Q: What does r²SCAN give for the beryllium interstitial in orthorhombic HfO2 in Pca21 (minimum-energy geometry along the jump path) (remark: not checked against measurements)?
A: The relaxation volume (charge state +2, electron reservoir at the VBM) is 4.4 Å³ and the relaxation volume of the defect with charge +2, electron chemical potential at the CBM is 8.0 Å³.

Q: What does HSE give for Ti on Ga's site in β-Ga2O3 in C2/m (in its lowest form at each charge) (remark: not checked against measurements)?
A: The defect relaxation volume for q = 0 is 3.4 Å³.

Task: estimate the DD-r²SCAN result for chromium substituting for titanium in anatase O2Ti (charge-state-specific ground-state geometry) (remark: not checked against measurements).
Answer: relaxation volume (charge state -1, electron reservoir at the VBM) -0.5 Å³ and relaxation volume of the defect with charge -1, electron chemical potential at the CBM -0.2 Å³

Q: What does HSE give for Si on Al's site next to a vacancy of Al in α-Al2O3 in R-3c (in its lowest form at each charge) (remark: not checked against measurements)?
A: The relaxation volume (charge state -2, electron reservoir at the VBM) is 0.7 Å³, the relaxation volume of the defect with charge -2, electron chemical potential at the CBM is -15.7 Å³, the strain derivative of the defect formation energy, dE_f/dε, for biaxial tension in the (001) plane, q = -2, E_F at the VBM is -81 meV/% and the formation energy change per unit tensile strain under [100] uniaxial stress, q = -2, E_F at the valence band maximum is -29 meV/%.

Q: What does r²SCAN give for a rhenium-on-aluminum antisite defect in orthorhombic Al6Re in Cmcm (Al 8e site)?
A: The defect relaxation volume (224-site supercell) is -1.3 Å³ and the minimum interatomic distance between the defect atom and Al is 2.62 Å.

Task: estimate the GGA-PBEsol result for yttrium substituting for indium adjacent to the indium vacancy in bixbyite In2O3 (minimum-energy geometry along the jump path) (remark: a rival form or path lies close; not checked against measurements).
Answer: relaxation volume (charge state -3, electron reservoir at the VBM) 12.0 Å³ and relaxation volume of the defect with charge -3, electron chemical potential at the CBM -3.9 Å³

Q: What does r²SCAN give for off-center C on Ni's site in Ni2Al3 in P-3m1?
A: The defect relaxation volume (180-site supercell) is -2.6 Å³, the minimum interatomic distance between the defect atom and Al is 1.95 Å, the distance of the C defect atom from the centre of its site is 0.69 Å and the Bader net charge of the carbon atom forming the defect is -2.74 e.

Task: estimate the r²SCAN result for the oxygen vacancy in rock salt MgO (charge-state-specific ground-state geometry) (remark: not checked against measurements).
Answer: relaxation volume (charge state +1, electron reservoir at the VBM) 2.7 Å³ and relaxation volume of the defect with charge +1, electron chemical potential at the CBM 12.5 Å³

Q: What does r²SCAN give for arsenic substituting for aluminum in wurtzite AlN (charge-state-specific ground-state geometry) (remark: not checked against measurements)?
A: The relaxation volume (charge state -2, electron reservoir at the VBM) is 14.3 Å³, the relaxation volume of the defect with charge -2, electron chemical potential at the CBM is 0.8 Å³, the strain derivative of the defect formation energy, dE_f/dε, for biaxial tension in the (001) plane, q = -2, E_F at the VBM is -395 meV/%, the rate of change of the formation energy with uniaxial-stress tensile strain along [100], q = -2, Fermi energy at the valence band edge, lowest value over orientations is -160 meV/% and the max. dE_f/dε over orientations (uniaxial stress ∥ [100], tensile ε > 0, q = -2, E_F = E_VBM) is -103 meV/%.

Task: estimate the r²SCAN result for manganese substituting for silicon in β-N4Si3 in P63/m (charge-state-specific ground-state geometry) (remark: not checked against measurements).
Answer: relaxation volume (charge state -2, electron reservoir at the VBM) 11.6 Å³ and relaxation volume of the defect with charge -2, electron chemical potential at the CBM 7.0 Å³

Task: estimate the DD-r²SCAN result for zinc on a lattice site adjacent to the sodium interstitial in c-Si (charge-state-specific ground-state geometry).
Answer: defect relaxation volume for q = 0 16.6 Å³, min. slope of formation energy vs. (001) biaxial tensile strain across orientational variants of the defect, charge 0 -137 meV/%, (dE_f/dε_∥)_max over orientations, (001) biaxial strain, tension positive, q = 0 -126 meV/%, rate of change of the formation energy with uniaxial-stress tensile strain along [110], q = 0, lowest value over orientations -84 meV/% and dE_f/dε for uniaxial stress ∥ [110] (ε > 0 in tension, q = 0, max. over orientations) -34 meV/%

Q: What does r²SCAN give for the ruthenium interstitial in wurtzite GaN (charge-state-specific ground-state geometry) (remark: not checked against measurements)?
A: The relaxation volume (charge state +2, electron reservoir at the VBM) is 14.3 Å³, the relaxation volume of the defect with charge +2, electron chemical potential at the CBM is 25.8 Å³, the strain derivative of the defect formation energy, dE_f/dε, for biaxial tension in the (001) plane, q = +2, E_F at the VBM is -401 meV/% and the formation energy change per unit tensile strain under [100] uniaxial stress, q = +2, E_F at the valence band maximum is -135 meV/%.